Formula & Symmetry & Theory & Effective mass of electrons [m0] \\
\hline
CdHg₂S₄Zn & #121 & r²SCAN & 0.11 \\
AlAs₂Cs₂K & #72 & r2SCAN+rVV10 & 0.22 \\